Relaxed structures from a DFT study of NH2 adsorbed on GaN(10-10), with one NH2 on each top Ga and one H on each top N

They can include metastable forms and reference structures, such as a clean host or a free molecule. Learned potentials proposed many of the starting structures, and made any amorphous part.

A slab (Ga48H38N61, net moment 1 μB), relaxed in r2SCAN+rVV10 with the first 72 atoms held:
147
Lattice="10.8451 0 0 -4.9375 9.0948 0 0 0 31" pbc="T T F"
H 2.153 0.94 5
H 4.947 2.454 5.001
H 7.739 3.969 5
H -0.313 5.485 5.001
H 2.476 7.003 5
H 5.271 8.517 5.001
H 4.32 0.944 5.148
H 7.113 2.458 5.148
H -0.94 3.975 5.149
H 1.854 5.49 5.149
H 4.644 7.007 5.148
H -3.407 8.523 5.148
N 1.445 0.383 5.471
N 4.237 1.899 5.471
N 7.03 3.414 5.471
N -1.023 4.93 5.472
N 1.769 6.446 5.472
N 4.561 7.962 5.471
H 8.385 1.216 6.479
H 0.332 2.733 6.479
H 3.125 4.248 6.479
H 5.918 5.764 6.479
H -2.135 7.279 6.479
H 0.656 8.796 6.479
Ga 1.394 0.711 7.309
Ga 4.186 2.227 7.309
Ga 6.979 3.743 7.309
Ga -1.074 5.258 7.309
Ga 1.718 6.775 7.31
Ga 4.51 8.29 7.309
N 8.537 0.934 7.448
N 0.484 2.45 7.448
N 3.276 3.966 7.448
N 6.068 5.481 7.448
N -1.985 6.997 7.448
N 0.807 8.513 7.448
Ga 6.809 0.778 8.312
N 3.084 0.95 8.274
Ga -1.244 2.294 8.312
N 5.876 2.466 8.274
Ga 1.548 3.81 8.312
N 8.668 3.982 8.274
Ga 4.341 5.326 8.312
N 0.615 5.498 8.275
Ga -3.712 6.841 8.312
N 3.407 7.013 8.274
Ga -0.92 8.357 8.312
N 6.199 8.529 8.274
N 7.122 0.198 10.128
Ga 2.789 1.514 10.105
N -0.93 1.714 10.127
Ga 5.582 3.03 10.106
N 1.862 3.23 10.127
Ga 8.374 4.546 10.106
N 4.654 4.745 10.127
Ga 0.321 6.062 10.106
N -3.399 6.261 10.127
Ga 3.113 7.577 10.106
N -0.607 7.777 10.128
Ga 5.905 9.093 10.105
Ga 5.421 0.001 11.048
N 1.697 0.198 11.031
Ga 8.213 1.517 11.047
N 4.489 1.714 11.031
Ga 0.16 3.033 11.048
N 7.282 3.229 11.032
Ga 2.952 4.549 11.048
N -0.771 4.745 11.031
Ga 5.745 6.064 11.048
N 2.021 6.261 11.031
Ga -2.309 7.58 11.048
N 4.813 7.777 11.031
Ga 1.395 0.758 12.859
N 8.516 0.954 12.886
Ga 4.188 2.274 12.86
N 0.464 2.47 12.889
Ga 6.976 3.79 12.859
N 3.26 3.987 12.888
Ga -1.075 5.307 12.856
N 6.046 5.502 12.888
Ga 1.72 6.824 12.857
N -2.006 7.019 12.884
Ga 4.51 8.336 12.858
N 0.788 8.535 12.885
Ga 6.814 0.76 13.798
N 3.095 0.961 13.797
Ga 9.603 2.271 13.791
N 5.885 2.474 13.8
Ga 1.561 3.791 13.788
N -2.165 3.986 13.792
Ga 4.348 5.306 13.805
N 0.629 5.501 13.787
Ga 7.137 6.826 13.796
N 3.421 7.019 13.796
Ga -0.915 8.341 13.794
N 6.208 8.54 13.795
Ga 0 0.013 15.607
N 7.118 0.208 15.641
Ga 2.786 1.521 15.61
Ga 5.575 3.051 15.609
Ga 8.349 4.58 15.59
Ga 0.311 6.102 15.585
N 7.429 6.27 15.638
Ga 3.105 7.607 15.6
N -0.618 7.785 15.634
N 9.903 1.711 15.659
N 1.86 3.229 15.654
N 4.639 4.742 15.664
N 1.718 0.176 16.501
N 4.51 1.689 16.506
Ga 0.14 3.046 16.48
N 7.296 3.226 16.501
N -0.767 4.747 16.483
N 2.027 6.255 16.489
N 4.825 7.765 16.502
Ga 8.2 1.5 16.594
Ga 2.947 4.548 16.586
Ga 5.754 6.038 16.596
Ga -2.298 7.545 16.592
Ga 0.501 9.047 16.593
H 7.113 3.604 17.437
H -0.94 5.137 17.417
H 1.843 6.64 17.423
H 1.513 0.487 17.461
H 4.348 1.97 17.474
H 4.661 8.084 17.459
N -1.962 6.873 18.337
N 0.843 8.399 18.34
N 8.507 1.026 18.419
N 6.064 5.439 18.373
N 0.41 2.807 18.481
N 2.892 4.085 18.457
H 7.987 0.177 18.64
H 1.352 3.288 18.625
H -2.675 6.194 18.597
H 0.113 7.749 18.629
H 5.267 4.904 18.705
H 3.613 3.454 18.797
H -0.474 1.081 18.885
N 0.493 1.451 18.973
H 8.115 1.734 19.04
H -0.302 3.345 18.981
H 2.952 4.915 19.045
H 6.166 6.202 19.037
H 5.831 0.021 19.057
H -1.971 7.584 19.063
H 0.721 1.493 19.964

A slab (Ga48H38N61, net moment 1 μB), relaxed in r2SCAN+rVV10 with the first 72 atoms held:
147
Lattice="10.8451 0 0 -4.9375 9.0948 0 0 0 31" pbc="T T F"
H 2.153 0.94 5
H 4.947 2.454 5.001
H 7.739 3.969 5
H -0.313 5.485 5.001
H 2.476 7.003 5
H 5.271 8.517 5.001
H 4.32 0.944 5.148
H 7.113 2.458 5.148
H -0.94 3.975 5.149
H 1.854 5.49 5.149
H 4.644 7.007 5.148
H -3.407 8.523 5.148
N 1.445 0.383 5.471
N 4.237 1.899 5.471
N 7.03 3.414 5.471
N -1.023 4.93 5.472
N 1.769 6.446 5.472
N 4.561 7.962 5.471
H 8.385 1.216 6.479
H 0.332 2.733 6.479
H 3.125 4.248 6.479
H 5.918 5.764 6.479
H -2.135 7.279 6.479
H 0.656 8.796 6.479
Ga 1.394 0.711 7.309
Ga 4.186 2.227 7.309
Ga 6.979 3.743 7.309
Ga -1.074 5.258 7.309
Ga 1.718 6.775 7.31
Ga 4.51 8.29 7.309
N 8.537 0.934 7.448
N 0.484 2.45 7.448
N 3.276 3.966 7.448
N 6.068 5.481 7.448
N -1.985 6.997 7.448
N 0.807 8.513 7.448
Ga 6.809 0.778 8.312
N 3.084 0.95 8.274
Ga -1.244 2.294 8.312
N 5.876 2.466 8.274
Ga 1.548 3.81 8.312
N 8.668 3.982 8.274
Ga 4.341 5.326 8.312
N 0.615 5.498 8.275
Ga -3.712 6.841 8.312
N 3.407 7.013 8.274
Ga -0.92 8.357 8.312
N 6.199 8.529 8.274
N 7.122 0.198 10.128
Ga 2.789 1.514 10.105
N -0.93 1.714 10.127
Ga 5.582 3.03 10.106
N 1.862 3.23 10.127
Ga 8.374 4.546 10.106
N 4.654 4.745 10.127
Ga 0.321 6.062 10.106
N -3.399 6.261 10.127
Ga 3.113 7.577 10.106
N -0.607 7.777 10.128
Ga 5.905 9.093 10.105
Ga 5.421 0.001 11.048
N 1.697 0.198 11.031
Ga 8.213 1.517 11.047
N 4.489 1.714 11.031
Ga 0.16 3.033 11.048
N 7.282 3.229 11.032
Ga 2.952 4.549 11.048
N -0.771 4.745 11.031
Ga 5.745 6.064 11.048
N 2.021 6.261 11.031
Ga -2.309 7.58 11.048
N 4.813 7.777 11.031
Ga 1.396 0.758 12.859
N 8.516 0.954 12.884
Ga 4.187 2.274 12.859
N 0.465 2.471 12.889
Ga 6.976 3.791 12.859
N 3.258 3.987 12.89
Ga -1.074 5.307 12.856
N 6.047 5.503 12.888
Ga 1.72 6.823 12.858
N -2.004 7.02 12.885
Ga 4.509 8.336 12.859
N 0.789 8.535 12.885
Ga 6.814 0.76 13.796
N 3.095 0.96 13.796
Ga 9.604 2.272 13.787
N 5.884 2.474 13.798
Ga 1.56 3.791 13.794
N -2.165 3.987 13.791
Ga 4.347 5.308 13.804
N 0.628 5.5 13.79
Ga -3.706 6.826 13.795
N 3.419 7.021 13.796
Ga -0.913 8.341 13.796
N 6.208 8.539 13.795
Ga -0.002 0.017 15.605
N 7.12 0.209 15.643
Ga 2.787 1.518 15.61
N 9.904 1.716 15.649
Ga 5.567 3.051 15.605
Ga 8.351 4.579 15.59
Ga 0.313 6.099 15.59
N 7.437 6.271 15.639
Ga 3.098 7.602 15.603
N -0.614 7.786 15.636
N 1.864 3.227 15.663
N 4.641 4.746 15.659
N 1.713 0.173 16.501
N 4.509 1.686 16.508
Ga 0.153 3.044 16.49
N 7.286 3.232 16.494
N -0.766 4.74 16.489
N 2.026 6.246 16.496
N 4.821 7.767 16.492
Ga 8.197 1.512 16.573
Ga 2.957 4.546 16.599
Ga 5.758 6.039 16.586
Ga -2.295 7.548 16.592
Ga 0.504 9.047 16.6
H 7.095 3.607 17.43
H -0.926 5.129 17.425
H 1.835 6.649 17.423
H 1.552 0.508 17.461
H 4.33 1.973 17.471
H 4.673 8.053 17.461
N -1.925 6.908 18.344
N 0.883 8.381 18.328
N 8.539 1.234 18.444
N 3.054 4.016 18.439
N 6.062 5.496 18.381
N 0.121 2.607 18.478
H -0.775 2.035 18.592
H -2.576 6.175 18.615
H 8.389 0.273 18.74
H 3.971 3.681 18.725
H 0.119 7.806 18.677
H 5.189 5.199 18.805
H 2.029 2.481 18.943
N 1.224 1.829 18.991
H 7.88 1.781 18.996
H 0.012 3.479 19.003
H 6.377 6.274 18.956
H 1.086 9.082 19.032
H 2.848 4.796 19.06
H -1.993 7.62 19.065
H 1.033 1.626 19.97

A slab (Ga48H38N61, net moment 1 μB), relaxed in r2SCAN+rVV10 with the first 72 atoms held:
147
Lattice="10.8451 0 0 -4.9375 9.0948 0 0 0 31" pbc="T T F"
H 2.153 0.94 5
H 4.947 2.454 5.001
H 7.739 3.969 5
H -0.313 5.485 5.001
H 2.476 7.003 5
H 5.271 8.517 5.001
H 4.32 0.944 5.148
H 7.113 2.458 5.148
H -0.94 3.975 5.149
H 1.854 5.49 5.149
H 4.644 7.007 5.148
H -3.407 8.523 5.148
N 1.445 0.383 5.471
N 4.237 1.899 5.471
N 7.03 3.414 5.471
N -1.023 4.93 5.472
N 1.769 6.446 5.472
N 4.561 7.962 5.471
H 8.385 1.216 6.479
H 0.332 2.733 6.479
H 3.125 4.248 6.479
H 5.918 5.764 6.479
H -2.135 7.279 6.479
H 0.656 8.796 6.479
Ga 1.394 0.711 7.309
Ga 4.186 2.227 7.309
Ga 6.979 3.743 7.309
Ga -1.074 5.258 7.309
Ga 1.718 6.775 7.31
Ga 4.51 8.29 7.309
N 8.537 0.934 7.448
N 0.484 2.45 7.448
N 3.276 3.966 7.448
N 6.068 5.481 7.448
N -1.985 6.997 7.448
N 0.807 8.513 7.448
Ga 6.809 0.778 8.312
N 3.084 0.95 8.274
Ga -1.244 2.294 8.312
N 5.876 2.466 8.274
Ga 1.548 3.81 8.312
N 8.668 3.982 8.274
Ga 4.341 5.326 8.312
N 0.615 5.498 8.275
Ga -3.712 6.841 8.312
N 3.407 7.013 8.274
Ga -0.92 8.357 8.312
N 6.199 8.529 8.274
N 7.122 0.198 10.128
Ga 2.789 1.514 10.105
N -0.93 1.714 10.127
Ga 5.582 3.03 10.106
N 1.862 3.23 10.127
Ga 8.374 4.546 10.106
N 4.654 4.745 10.127
Ga 0.321 6.062 10.106
N -3.399 6.261 10.127
Ga 3.113 7.577 10.106
N -0.607 7.777 10.128
Ga 5.905 9.093 10.105
Ga 5.421 0.001 11.048
N 1.697 0.198 11.031
Ga 8.213 1.517 11.047
N 4.489 1.714 11.031
Ga 0.16 3.033 11.048
N 7.282 3.229 11.032
Ga 2.952 4.549 11.048
N -0.771 4.745 11.031
Ga 5.745 6.064 11.048
N 2.021 6.261 11.031
Ga -2.309 7.58 11.048
N 4.813 7.777 11.031
Ga 1.394 0.759 12.862
N 8.515 0.954 12.875
Ga 4.187 2.276 12.862
N 0.463 2.471 12.876
Ga 6.98 3.791 12.865
N 3.256 3.987 12.876
Ga -1.074 5.306 12.865
N 6.047 5.502 12.877
Ga 1.717 6.822 12.864
N -2.006 7.017 12.877
Ga 4.509 8.338 12.863
N 0.786 8.534 12.878
Ga 6.816 0.756 13.799
N 3.098 0.954 13.781
Ga 9.606 2.274 13.796
N 5.889 2.472 13.786
Ga 1.555 3.791 13.796
N -2.166 3.989 13.79
Ga 4.347 5.304 13.8
N 0.626 5.506 13.787
Ga 7.14 6.817 13.799
N 3.419 7.019 13.786
Ga -0.913 8.333 13.799
N -4.633 8.532 13.782
Ga 10.832 0.017 15.597
N 7.112 0.192 15.63
Ga 2.784 1.541 15.595
N 9.9 1.706 15.619
Ga 5.575 3.053 15.603
N 1.855 3.23 15.619
Ga -2.473 4.564 15.615
N 4.644 4.745 15.628
Ga 0.312 6.073 15.611
N 7.438 6.258 15.63
Ga 3.107 7.594 15.605
N -0.619 7.771 15.633
N 1.713 0.184 16.472
N 4.506 1.694 16.475
N 7.3 3.203 16.487
N -0.75 4.713 16.481
N 2.039 6.238 16.486
N 4.834 7.752 16.482
Ga 8.221 1.477 16.588
Ga 0.17 2.986 16.58
Ga 2.957 4.509 16.594
Ga 5.75 6.026 16.591
Ga -2.311 7.555 16.573
Ga 0.488 9.065 16.583
H 1.54 0.557 17.411
H 4.324 2.062 17.415
H 7.125 3.568 17.428
H 1.848 6.601 17.425
H 4.652 8.131 17.418
H -0.848 5.008 17.462
N 8.532 0.803 18.324
N 0.495 2.346 18.323
N 3.272 3.848 18.332
N 6.064 5.377 18.338
N 0.736 8.436 18.349
N -2.085 7.014 18.378
H 7.805 0.144 18.594
H -0.188 1.631 18.566
H 2.527 3.199 18.586
H 5.362 4.681 18.583
H -2.701 6.232 18.593
H -0.091 7.895 18.599
H 5.735 0.091 19.031
H 0.369 3.1 18.995
H 3.266 4.569 19.048
H 8.568 1.509 19.051
H 6.015 6.093 19.056
H -2.288 7.74 19.059
N -0.206 5.38 19.447
H 0.436 6.175 19.531
H -0.841 5.503 20.24
